| compound | space group | theory | calculated band-gap energy [eV] |
|---|---|---|---|
| FeCo<sub>4</sub>Ge | C2/m, No. 12 | DFT-HSE06 | 0.0 |